Relaxed structures from a DFT study of SiH2(NHtBu)2 adsorbed on chlorinated rutile TiO2(110), with 2.6 terminal Cl and 2.6 bridging Cl per nm²

They can include metastable forms and reference structures, such as a clean host or a free molecule. Learned potentials proposed many of the starting structures, and made any amorphous part.

A slab (C8Cl12H46N2O150SiTi72), relaxed in r2SCAN+rVV10 with the first 108 atoms held:
291
Lattice="17.7045 0 0 0 12.9648 0 0 0 35" pbc="T T F"
H 0.857 6.479 5
H 3.808 6.479 5
H 6.759 6.479 5
H 9.71 6.479 5
H 12.66 6.479 5
H 15.611 6.479 5
H 0.857 12.962 5
H 3.808 12.962 5
H 6.759 12.962 5
H 9.71 12.962 5
H 12.66 12.962 5
H 15.611 12.962 5
H 2.945 4.038 5.433
H 5.896 4.038 5.433
H 8.846 4.038 5.433
H 11.797 4.038 5.433
H 14.748 4.038 5.433
H 17.698 4.038 5.433
O 2.939 6.291 5.391
O 5.889 6.291 5.391
O 8.84 6.291 5.391
O 11.791 6.291 5.391
O 14.742 6.291 5.391
O 17.692 6.291 5.391
H 2.945 10.521 5.433
H 5.896 10.521 5.433
H 8.846 10.521 5.433
H 11.797 10.521 5.433
H 14.748 10.521 5.433
H 17.699 10.521 5.433
O 2.938 12.774 5.391
O 5.889 12.773 5.391
O 8.84 12.773 5.391
O 11.791 12.773 5.391
O 14.742 12.773 5.391
O 17.692 12.774 5.391
O 0 3.241 6.001
O 2.951 3.241 6.001
O 5.902 3.241 6.001
O 8.852 3.241 6.001
O 11.803 3.241 6.001
O 14.754 3.241 6.001
O 0 9.724 6.001
O 2.951 9.724 6.001
O 5.901 9.724 6.001
O 8.852 9.724 6.001
O 11.803 9.724 6.001
O 14.754 9.724 6.001
Ti 0 0 7.27
Ti 2.951 0 7.27
Ti 5.902 0 7.27
Ti 8.852 0 7.27
Ti 11.803 0 7.27
Ti 14.754 0 7.27
O 1.475 1.269 7.27
O 4.426 1.269 7.27
O 7.377 1.269 7.27
O 10.328 1.269 7.27
O 13.278 1.269 7.27
O 16.229 1.269 7.27
Ti 1.475 3.241 7.27
Ti 4.426 3.241 7.27
Ti 7.377 3.241 7.27
Ti 10.328 3.241 7.27
Ti 13.278 3.241 7.27
Ti 16.229 3.241 7.27
O 1.475 5.214 7.27
O 4.426 5.214 7.27
O 7.377 5.214 7.27
O 10.328 5.214 7.27
O 13.278 5.214 7.27
O 16.229 5.214 7.27
Ti 0 6.482 7.27
Ti 2.951 6.482 7.27
Ti 5.902 6.482 7.27
Ti 8.852 6.482 7.27
Ti 11.803 6.482 7.27
Ti 14.754 6.482 7.27
O 1.475 7.751 7.27
O 4.426 7.751 7.27
O 7.377 7.751 7.27
O 10.328 7.751 7.27
O 13.278 7.751 7.27
O 16.229 7.751 7.27
Ti 1.475 9.724 7.27
Ti 4.426 9.724 7.27
Ti 7.377 9.724 7.27
Ti 10.328 9.724 7.27
Ti 13.278 9.724 7.27
Ti 16.229 9.724 7.27
O 1.475 11.696 7.27
O 4.426 11.696 7.27
O 7.377 11.696 7.27
O 10.328 11.696 7.27
O 13.278 11.696 7.27
O 16.229 11.696 7.27
O 0 3.241 8.538
O 2.951 3.241 8.538
O 5.902 3.241 8.538
O 8.852 3.241 8.538
O 11.803 3.241 8.538
O 14.754 3.241 8.538
O 0 9.724 8.538
O 2.951 9.724 8.538
O 5.901 9.724 8.538
O 8.852 9.724 8.538
O 11.803 9.724 8.538
O 14.754 9.724 8.538
O 0.015 6.461 9.272
O 2.972 6.467 9.285
O 5.911 6.468 9.289
O 8.876 6.467 9.283
O 11.819 6.464 9.308
O 14.732 6.458 9.289
O 0.03 12.95 9.265
O 2.979 12.946 9.301
O 5.886 12.94 9.295
O 8.861 12.944 9.277
O 11.816 12.949 9.283
O 14.749 12.952 9.271
Ti 7.396 6.463 10.4
Ti 16.167 6.474 10.439
Ti 16.238 12.945 10.352
Ti 7.314 12.953 10.444
O 1.471 1.962 10.537
O 4.435 1.963 10.542
O 7.387 1.961 10.53
O 10.335 1.96 10.533
O 13.292 1.962 10.542
O 16.233 1.956 10.523
Ti 0.014 3.237 10.548
Ti 11.806 3.24 10.53
O 1.468 4.489 10.542
O 4.436 4.496 10.529
O 7.384 4.499 10.536
O 10.338 4.491 10.545
O 16.236 4.484 10.539
Ti 1.51 6.476 10.481
Ti 10.429 6.464 10.516
O 1.483 8.444 10.535
O 4.443 8.445 10.543
O 7.382 8.441 10.539
O 10.323 8.447 10.546
O 13.286 8.447 10.548
O 16.239 8.446 10.525
Ti 2.953 9.723 10.528
O 1.488 10.975 10.537
O 7.385 10.969 10.546
O 10.318 10.973 10.541
O 13.287 10.98 10.527
O 16.236 10.986 10.518
Ti 1.595 12.948 10.497
Ti 10.357 12.958 10.49
Ti 2.964 3.214 10.595
Ti 5.907 3.234 10.55
Ti 14.759 3.214 10.572
O 13.292 4.481 10.571
Ti 4.366 6.458 10.598
Ti -0.001 9.711 10.646
Ti 5.904 9.698 10.576
Ti 8.866 9.719 10.551
Ti 11.816 9.698 10.596
Ti 14.76 9.72 10.559
O 4.442 10.965 10.569
Ti 13.198 12.94 10.594
Ti 8.852 3.225 10.651
Ti 13.305 6.471 10.713
Ti 4.455 12.952 10.73
O 0.007 6.454 11.758
O 2.958 6.466 11.811
O 5.917 6.469 11.827
O 8.838 6.471 11.823
O 14.799 6.468 11.82
O 2.94 12.945 11.846
O 8.866 12.938 11.775
O 11.806 12.947 11.808
O 5.94 12.951 11.835
O 14.779 12.954 11.794
O 17.682 12.954 11.776
O 11.797 6.463 11.851
O 2.976 3.228 12.5
O 5.898 3.242 12.495
O 8.855 3.241 12.545
O 11.792 3.224 12.51
O 2.949 9.714 12.504
O 11.827 9.726 12.502
O 14.768 9.746 12.497
O 17.697 9.745 12.536
O 14.788 3.209 12.577
O 17.69 3.201 12.563
O 5.931 9.701 12.582
O 8.843 9.696 12.571
Ti 0.015 6.472 13.528
Ti 0.007 12.953 13.544
Ti 8.871 12.951 13.546
Ti 14.749 0.024 13.58
Ti 5.897 6.487 13.63
Ti 8.862 6.471 13.629
Ti 16.256 3.242 13.692
Ti 7.404 9.719 13.692
O 1.449 1.245 13.825
O 7.432 1.24 13.777
O 10.31 1.236 13.833
O 13.299 1.25 13.839
Ti 7.247 3.238 13.795
Ti 10.39 3.234 13.815
O 1.466 5.207 13.796
O 13.325 5.206 13.848
O 16.279 5.191 13.825
O 1.44 7.734 13.773
O 10.315 7.734 13.838
O 13.314 7.714 13.824
O 16.292 7.737 13.768
Ti 1.533 9.702 13.8
Ti 16.112 9.737 13.819
O 1.424 11.693 13.819
O 7.42 11.678 13.843
O 10.334 11.701 13.845
O 4.423 1.216 13.864
O 16.236 1.241 13.895
Ti 1.648 3.231 13.853
Ti 13.159 3.269 13.885
O 4.446 5.241 13.908
O 7.376 5.222 13.877
O 10.289 5.207 13.858
O 4.439 7.726 13.861
O 7.372 7.728 13.902
Ti 4.301 9.743 13.888
Ti 10.51 9.71 13.862
O 4.447 11.691 13.879
O 13.324 11.731 13.893
O 16.229 11.728 13.895
Ti 5.937 0.007 14.023
Ti 4.453 3.207 13.962
Ti 2.948 6.465 14.018
Ti 11.817 6.483 13.99
Ti 14.803 6.5 14.008
Ti 13.319 9.71 13.96
Ti 2.933 12.95 14.046
Ti 11.81 12.953 14.07
O 2.979 3.23 15.033
O 5.919 3.191 15.011
O 11.773 3.243 15.003
O 2.91 9.714 14.994
O 11.847 9.707 15.034
O 14.777 9.694 15.022
Cl 0.063 3.25 15.644
Cl 8.91 9.765 15.64
Cl 8.835 3.132 15.656
Cl 14.701 3.17 15.66
Cl 0.006 9.679 15.659
Cl 5.848 9.672 15.665
H 8.869 6.497 16.02
H 5.811 6.787 16.098
Cl 6.133 0.098 16.232
Cl 11.83 6.497 16.191
Cl 2.677 6.551 16.222
Cl 15.053 6.571 16.213
Cl 11.775 0.04 16.284
Cl 2.765 12.926 16.252
H 6.752 5.28 16.38
H 5.01 5.295 16.664
C 5.919 5.89 16.731
H 9.939 4.637 17.321
Si 8.955 6.718 17.54
H 9.77 7.928 17.787
H 4.928 8.127 18.008
N 9.591 5.225 18.067
C 6.181 6.357 18.168
N 7.441 7.117 18.217
H 12.115 4.343 18.433
H 7.297 8.103 18.385
H 7.089 4.474 18.746
H 4.117 6.723 18.705
C 5.061 7.264 18.665
H 10.169 2.743 18.861
H 5.335 4.542 18.992
C 6.263 5.114 19.057
H 12.038 5.997 19.052
C 11.738 4.966 19.247
C 10.213 4.855 19.353
C 9.835 3.405 19.664
H 5.294 7.621 19.671
H 8.754 3.299 19.767
H 6.418 5.404 20.098
H 12.211 4.638 20.175
H 9.978 6.819 20.252
C 9.711 5.779 20.457
H 10.306 3.074 20.592
H 8.629 5.718 20.562
H 10.17 5.499 21.406

A slab (C8Cl12H46N2O150SiTi72), relaxed in r2SCAN+rVV10 with the first 108 atoms held:
291
Lattice="17.7045 0 0 0 12.9648 0 0 0 35" pbc="T T F"
H 0.857 6.479 5
H 3.808 6.479 5
H 6.759 6.479 5
H 9.71 6.479 5
H 12.66 6.479 5
H 15.611 6.479 5
H 0.857 12.962 5
H 3.808 12.962 5
H 6.759 12.962 5
H 9.71 12.962 5
H 12.66 12.962 5
H 15.611 12.962 5
H 2.945 4.038 5.433
H 5.896 4.038 5.433
H 8.846 4.038 5.433
H 11.797 4.038 5.433
H 14.748 4.038 5.433
H 17.698 4.038 5.433
O 2.939 6.291 5.391
O 5.889 6.291 5.391
O 8.84 6.291 5.391
O 11.791 6.291 5.391
O 14.742 6.291 5.391
O 17.692 6.291 5.391
H 2.945 10.521 5.433
H 5.896 10.521 5.433
H 8.846 10.521 5.433
H 11.797 10.521 5.433
H 14.748 10.521 5.433
H 17.699 10.521 5.433
O 2.938 12.774 5.391
O 5.889 12.773 5.391
O 8.84 12.773 5.391
O 11.791 12.773 5.391
O 14.742 12.773 5.391
O 17.692 12.774 5.391
O 0 3.241 6.001
O 2.951 3.241 6.001
O 5.902 3.241 6.001
O 8.852 3.241 6.001
O 11.803 3.241 6.001
O 14.754 3.241 6.001
O 0 9.724 6.001
O 2.951 9.724 6.001
O 5.901 9.724 6.001
O 8.852 9.724 6.001
O 11.803 9.724 6.001
O 14.754 9.724 6.001
Ti 0 0 7.27
Ti 2.951 0 7.27
Ti 5.902 0 7.27
Ti 8.852 0 7.27
Ti 11.803 0 7.27
Ti 14.754 0 7.27
O 1.475 1.269 7.27
O 4.426 1.269 7.27
O 7.377 1.269 7.27
O 10.328 1.269 7.27
O 13.278 1.269 7.27
O 16.229 1.269 7.27
Ti 1.475 3.241 7.27
Ti 4.426 3.241 7.27
Ti 7.377 3.241 7.27
Ti 10.328 3.241 7.27
Ti 13.278 3.241 7.27
Ti 16.229 3.241 7.27
O 1.475 5.214 7.27
O 4.426 5.214 7.27
O 7.377 5.214 7.27
O 10.328 5.214 7.27
O 13.278 5.214 7.27
O 16.229 5.214 7.27
Ti 0 6.482 7.27
Ti 2.951 6.482 7.27
Ti 5.902 6.482 7.27
Ti 8.852 6.482 7.27
Ti 11.803 6.482 7.27
Ti 14.754 6.482 7.27
O 1.475 7.751 7.27
O 4.426 7.751 7.27
O 7.377 7.751 7.27
O 10.328 7.751 7.27
O 13.278 7.751 7.27
O 16.229 7.751 7.27
Ti 1.475 9.724 7.27
Ti 4.426 9.724 7.27
Ti 7.377 9.724 7.27
Ti 10.328 9.724 7.27
Ti 13.278 9.724 7.27
Ti 16.229 9.724 7.27
O 1.475 11.696 7.27
O 4.426 11.696 7.27
O 7.377 11.696 7.27
O 10.328 11.696 7.27
O 13.278 11.696 7.27
O 16.229 11.696 7.27
O 0 3.241 8.538
O 2.951 3.241 8.538
O 5.902 3.241 8.538
O 8.852 3.241 8.538
O 11.803 3.241 8.538
O 14.754 3.241 8.538
O 0 9.724 8.538
O 2.951 9.724 8.538
O 5.901 9.724 8.538
O 8.852 9.724 8.538
O 11.803 9.724 8.538
O 14.754 9.724 8.538
O 0.011 6.456 9.298
O 2.961 6.461 9.303
O 5.886 6.464 9.282
O 8.892 6.462 9.277
O 11.832 6.459 9.322
O 14.732 6.456 9.315
O 2.986 12.949 9.319
O 5.88 12.944 9.313
O 8.861 12.95 9.294
O 0.035 12.951 9.28
O 11.811 12.956 9.3
O 14.744 12.954 9.286
Ti 7.391 6.47 10.346
Ti 16.236 12.945 10.356
Ti 7.324 12.951 10.441
O 7.385 1.965 10.539
O 16.235 1.956 10.537
Ti 0.005 3.231 10.513
Ti 2.955 3.217 10.517
Ti 5.904 3.234 10.507
Ti 8.854 3.23 10.517
Ti 11.811 3.238 10.499
Ti 14.756 3.22 10.524
O 4.439 4.497 10.547
O 7.38 4.502 10.524
Ti 1.481 6.473 10.486
Ti 10.447 6.469 10.504
Ti 16.154 6.472 10.462
O 1.484 8.436 10.538
O 4.442 8.438 10.549
O 7.382 8.435 10.524
O 10.323 8.442 10.549
O 16.238 8.442 10.535
Ti 2.951 9.717 10.502
Ti 5.905 9.703 10.539
Ti 8.866 9.716 10.519
Ti 14.76 9.718 10.536
O 1.487 10.976 10.548
O 13.287 10.983 10.534
O 16.238 10.987 10.533
Ti 1.591 12.943 10.494
Ti 10.36 12.95 10.506
O 1.479 1.961 10.55
O 4.439 1.966 10.566
O 10.319 1.966 10.556
O 13.29 1.963 10.55
O 1.476 4.49 10.556
O 10.325 4.492 10.558
O 13.289 4.485 10.582
O 16.24 4.487 10.559
Ti 4.35 6.463 10.573
O 13.286 8.445 10.555
Ti -0.001 9.707 10.63
Ti 11.82 9.7 10.568
O 4.44 10.965 10.583
O 7.384 10.971 10.551
O 10.317 10.976 10.55
Ti 13.199 12.944 10.592
Ti 13.306 6.47 10.738
Ti 4.458 12.951 10.727
O 0.014 6.459 11.8
O 2.965 6.459 11.849
O 5.942 6.462 11.787
O 8.817 6.462 11.793
O 8.855 12.951 11.797
O 11.805 12.953 11.828
O 14.78 12.957 11.806
O 17.681 12.961 11.789
O 11.79 6.462 11.871
O 14.794 6.471 11.858
O 2.942 12.945 11.865
O 5.943 12.957 11.86
O 2.975 3.229 12.521
O 11.803 3.231 12.519
O 2.937 9.691 12.509
O 11.828 9.723 12.504
O 14.762 9.73 12.505
O 5.934 3.246 12.558
O 14.785 3.221 12.599
O 17.701 3.213 12.592
O 8.795 3.265 12.59
O 0 9.711 12.552
O 5.944 9.696 12.586
O 8.838 9.692 12.575
Ti 17.702 12.948 13.549
Ti 14.751 0.024 13.584
Ti 0.002 6.47 13.567
Ti 5.901 6.5 13.553
Ti 8.867 6.473 13.553
Ti 8.874 12.951 13.561
Ti 7.345 3.214 13.708
Ti 16.242 3.241 13.699
Ti 7.405 9.714 13.688
O 1.454 1.241 13.838
O 7.42 1.264 13.834
O 10.295 1.254 13.843
O 13.3 1.254 13.846
Ti 1.608 3.207 13.834
Ti 10.433 3.23 13.802
O 10.272 5.207 13.833
O 4.46 7.721 13.82
O 10.293 7.727 13.835
O 16.289 7.727 13.812
Ti 1.53 9.699 13.81
Ti 10.51 9.717 13.834
Ti 16.104 9.732 13.803
O 1.424 11.685 13.802
O 7.42 11.685 13.847
O 10.326 11.711 13.838
O 4.433 1.227 13.866
O 16.237 1.24 13.908
Ti 4.37 3.192 13.877
Ti 13.177 3.267 13.883
O 1.478 5.205 13.852
O 4.495 5.222 13.871
O 13.303 5.212 13.89
O 16.276 5.196 13.873
Ti 2.954 6.439 13.935
O 1.465 7.702 13.867
O 7.384 7.716 13.912
O 13.277 7.702 13.877
Ti 4.296 9.714 13.859
O 4.453 11.685 13.856
O 13.32 11.734 13.899
O 16.228 11.725 13.893
O 7.365 5.237 13.985
Ti 11.796 6.478 14.025
Ti 14.786 6.501 14.036
Ti 13.313 9.716 13.967
Ti 2.933 12.922 13.989
Ti 5.929 12.944 13.97
Ti 11.817 12.957 14.05
O 2.993 3.232 15.021
O 11.771 3.24 15.008
O 2.925 9.712 14.991
O 11.833 9.713 15.029
O 14.773 9.694 15.023
O 5.821 3.219 15.221
Cl 8.923 9.773 15.648
Cl 0.078 3.236 15.668
Cl 8.842 3.213 15.69
Cl 14.705 3.164 15.674
Cl 5.838 9.639 15.668
Cl 0.007 9.702 15.668
H 7.028 5.258 16.011
Cl 6.12 0.05 16.222
Cl 11.619 6.438 16.25
Cl 3.068 6.457 16.248
Cl 14.972 6.573 16.249
Cl 2.766 12.825 16.214
Cl 11.764 0.036 16.271
H 5.552 5.752 16.547
H 7.49 7.617 16.688
N 6.386 5.21 16.812
Si 5.793 3.43 16.859
H 8.818 6.433 16.854
H 3.616 4.084 17.177
C 8.005 6.946 17.378
H 6.793 2.643 17.565
N 4.313 3.502 17.633
H 2.132 1.968 17.664
C 7.035 5.952 17.997
H 5.443 7.419 18.11
H 4.377 0.844 18.247
H 8.463 7.562 18.153
H 8.519 4.399 18.333
H 1.745 3.541 18.377
C 2.26 2.59 18.547
C 5.921 6.668 18.744
C 3.74 2.831 18.83
C 7.769 4.964 18.889
C 4.456 1.515 19.101
H 5.162 5.966 19.087
H 5.514 1.671 19.325
H 1.785 2.097 19.397
H 7.085 4.266 19.373
H 6.34 7.177 19.613
H 8.283 5.525 19.67
H 3.382 4.709 19.862
H 4.005 1.028 19.967
C 3.873 3.751 20.046
H 4.922 3.935 20.286
H 3.403 3.293 20.919

A slab (C8Cl12H46N2O150SiTi72, net moment 2 μB), relaxed in r2SCAN+rVV10 with the first 108 atoms held:
291
Lattice="17.7045 0 0 0 12.9648 0 0 0 35" pbc="T T F"
H 0.857 6.479 5
H 3.808 6.479 5
H 6.759 6.479 5
H 9.71 6.479 5
H 12.66 6.479 5
H 15.611 6.479 5
H 0.857 12.962 5
H 3.808 12.962 5
H 6.759 12.962 5
H 9.71 12.962 5
H 12.66 12.962 5
H 15.611 12.962 5
H 2.945 4.038 5.433
H 5.896 4.038 5.433
H 8.846 4.038 5.433
H 11.797 4.038 5.433
H 14.748 4.038 5.433
H 17.698 4.038 5.433
O 2.939 6.291 5.391
O 5.889 6.291 5.391
O 8.84 6.291 5.391
O 11.791 6.291 5.391
O 14.742 6.291 5.391
O 17.692 6.291 5.391
H 2.945 10.521 5.433
H 5.896 10.521 5.433
H 8.846 10.521 5.433
H 11.797 10.521 5.433
H 14.748 10.521 5.433
H 17.699 10.521 5.433
O 2.938 12.774 5.391
O 5.889 12.773 5.391
O 8.84 12.773 5.391
O 11.791 12.773 5.391
O 14.742 12.773 5.391
O 17.692 12.774 5.391
O 0 3.241 6.001
O 2.951 3.241 6.001
O 5.902 3.241 6.001
O 8.852 3.241 6.001
O 11.803 3.241 6.001
O 14.754 3.241 6.001
O 0 9.724 6.001
O 2.951 9.724 6.001
O 5.901 9.724 6.001
O 8.852 9.724 6.001
O 11.803 9.724 6.001
O 14.754 9.724 6.001
Ti 0 0 7.27
Ti 2.951 0 7.27
Ti 5.902 0 7.27
Ti 8.852 0 7.27
Ti 11.803 0 7.27
Ti 14.754 0 7.27
O 1.475 1.269 7.27
O 4.426 1.269 7.27
O 7.377 1.269 7.27
O 10.328 1.269 7.27
O 13.278 1.269 7.27
O 16.229 1.269 7.27
Ti 1.475 3.241 7.27
Ti 4.426 3.241 7.27
Ti 7.377 3.241 7.27
Ti 10.328 3.241 7.27
Ti 13.278 3.241 7.27
Ti 16.229 3.241 7.27
O 1.475 5.214 7.27
O 4.426 5.214 7.27
O 7.377 5.214 7.27
O 10.328 5.214 7.27
O 13.278 5.214 7.27
O 16.229 5.214 7.27
Ti 0 6.482 7.27
Ti 2.951 6.482 7.27
Ti 5.902 6.482 7.27
Ti 8.852 6.482 7.27
Ti 11.803 6.482 7.27
Ti 14.754 6.482 7.27
O 1.475 7.751 7.27
O 4.426 7.751 7.27
O 7.377 7.751 7.27
O 10.328 7.751 7.27
O 13.278 7.751 7.27
O 16.229 7.751 7.27
Ti 1.475 9.724 7.27
Ti 4.426 9.724 7.27
Ti 7.377 9.724 7.27
Ti 10.328 9.724 7.27
Ti 13.278 9.724 7.27
Ti 16.229 9.724 7.27
O 1.475 11.696 7.27
O 4.426 11.696 7.27
O 7.377 11.696 7.27
O 10.328 11.696 7.27
O 13.278 11.696 7.27
O 16.229 11.696 7.27
O 0 3.241 8.538
O 2.951 3.241 8.538
O 5.902 3.241 8.538
O 8.852 3.241 8.538
O 11.803 3.241 8.538
O 14.754 3.241 8.538
O 0 9.724 8.538
O 2.951 9.724 8.538
O 5.901 9.724 8.538
O 8.852 9.724 8.538
O 11.803 9.724 8.538
O 14.754 9.724 8.538
O 0.011 6.457 9.3
O 2.962 6.462 9.306
O 5.885 6.465 9.285
O 8.893 6.463 9.28
O 11.833 6.46 9.324
O 14.732 6.457 9.316
O 2.987 12.948 9.321
O 5.879 12.943 9.316
O 8.861 12.949 9.297
O 0.035 12.95 9.281
O 11.81 12.955 9.302
O 14.744 12.953 9.287
Ti 7.391 6.468 10.346
Ti 16.236 12.947 10.356
Ti 7.324 12.952 10.441
O 1.48 1.961 10.549
O 7.385 1.965 10.539
O 13.289 1.962 10.55
O 16.236 1.956 10.537
Ti 0.005 3.231 10.507
Ti 2.954 3.216 10.511
Ti 5.903 3.234 10.502
Ti 8.855 3.23 10.51
Ti 11.812 3.237 10.494
Ti 14.757 3.22 10.516
O 4.439 4.497 10.548
O 7.38 4.502 10.524
Ti 1.482 6.471 10.487
Ti 10.447 6.467 10.504
Ti 16.155 6.47 10.461
O 1.485 8.437 10.538
O 4.442 8.439 10.549
O 7.382 8.436 10.524
O 10.322 8.443 10.549
O 16.238 8.444 10.535
Ti 2.951 9.718 10.501
Ti 5.906 9.702 10.536
Ti 8.867 9.717 10.517
Ti 14.76 9.719 10.536
O 1.488 10.974 10.549
O 13.287 10.982 10.534
O 16.239 10.985 10.533
Ti 1.592 12.944 10.494
Ti 10.36 12.952 10.506
O 4.439 1.965 10.566
O 10.319 1.965 10.555
O 1.477 4.491 10.556
O 10.325 4.492 10.558
O 13.289 4.486 10.581
O 16.24 4.488 10.559
Ti 4.351 6.461 10.573
O 13.286 8.446 10.555
Ti -0.002 9.706 10.632
Ti 11.821 9.698 10.569
O 4.441 10.964 10.583
O 7.384 10.97 10.551
O 10.317 10.975 10.551
Ti 13.199 12.945 10.593
Ti 13.306 6.468 10.739
Ti 4.459 12.952 10.73
O 0.014 6.46 11.801
O 2.965 6.46 11.85
O 5.942 6.463 11.788
O 8.817 6.463 11.794
O 8.855 12.95 11.798
O 11.806 12.952 11.829
O 14.78 12.956 11.806
O 17.681 12.96 11.79
O 11.79 6.463 11.872
O 14.794 6.472 11.858
O 2.942 12.944 11.866
O 5.944 12.956 11.861
O 2.975 3.229 12.52
O 11.803 3.231 12.518
O 2.937 9.692 12.508
O 11.828 9.723 12.503
O 14.763 9.73 12.504
O 5.934 3.246 12.558
O 14.785 3.221 12.599
O 17.702 3.213 12.591
O 8.795 3.264 12.59
O 0 9.711 12.551
O 5.944 9.697 12.585
O 8.839 9.692 12.574
Ti 17.702 12.948 13.549
Ti 14.751 0.023 13.585
Ti 0.003 6.47 13.568
Ti 5.901 6.5 13.553
Ti 8.867 6.473 13.553
Ti 8.874 12.951 13.562
Ti 7.345 3.214 13.706
Ti 16.242 3.24 13.697
Ti 7.405 9.714 13.686
O 1.455 1.24 13.839
O 7.419 1.263 13.836
O 10.296 1.253 13.842
O 13.3 1.253 13.846
Ti 1.608 3.208 13.831
Ti 10.434 3.23 13.8
O 10.273 5.208 13.834
O 4.46 7.722 13.818
O 10.293 7.727 13.836
O 16.289 7.728 13.812
Ti 1.531 9.699 13.811
Ti 10.51 9.717 13.835
Ti 16.104 9.732 13.805
O 1.425 11.684 13.803
O 7.42 11.684 13.848
O 10.327 11.71 13.838
O 4.433 1.226 13.867
O 16.238 1.239 13.908
Ti 4.37 3.191 13.876
Ti 13.178 3.267 13.88
O 1.479 5.206 13.852
O 4.495 5.223 13.87
O 13.304 5.213 13.889
O 16.276 5.197 13.871
Ti 2.955 6.441 13.935
O 1.465 7.704 13.867
O 7.385 7.717 13.912
O 13.278 7.703 13.876
Ti 4.297 9.715 13.859
O 4.454 11.685 13.857
O 13.321 11.733 13.899
O 16.229 11.724 13.893
O 7.366 5.238 13.985
Ti 11.797 6.478 14.025
Ti 14.787 6.5 14.036
Ti 13.313 9.715 13.966
Ti 2.933 12.922 13.992
Ti 5.93 12.944 13.973
Ti 11.817 12.957 14.05
O 2.993 3.232 15.02
O 11.772 3.24 15.007
O 2.926 9.712 14.991
O 11.833 9.713 15.029
O 14.773 9.694 15.023
O 5.82 3.221 15.219
Cl 8.924 9.775 15.647
Cl 0.078 3.237 15.666
Cl 8.843 3.212 15.69
Cl 14.705 3.164 15.673
Cl 5.84 9.635 15.668
Cl 0.007 9.702 15.668
H 7.037 5.256 16.006
Cl 6.119 0.048 16.225
Cl 3.071 6.464 16.248
Cl 14.974 6.574 16.249
Cl 2.768 12.823 16.216
Cl 11.765 0.035 16.271
Cl 11.626 6.439 16.25
H 5.566 5.758 16.549
H 7.559 7.592 16.68
N 6.399 5.21 16.81
Si 5.793 3.435 16.857
H 8.854 6.374 16.856
H 3.624 4.112 17.174
C 8.054 6.911 17.375
H 6.787 2.64 17.564
N 4.315 3.523 17.63
H 2.144 1.974 17.651
C 7.057 5.946 17.994
H 5.495 7.447 18.082
H 8.526 7.519 18.148
H 4.391 0.873 18.272
H 1.738 3.55 18.344
H 8.504 4.365 18.357
C 2.257 2.606 18.53
C 5.954 6.694 18.727
C 3.732 2.861 18.827
C 7.76 4.948 18.9
C 4.454 1.553 19.12
H 5.178 6.012 19.075
H 5.508 1.719 19.356
H 1.776 2.118 19.379
H 7.055 4.268 19.381
H 6.379 7.204 19.592
H 8.276 5.503 19.685
H 3.353 4.751 19.829
H 3.996 1.07 19.985
C 3.844 3.797 20.034
H 4.889 3.989 20.287
H 3.363 3.349 20.906
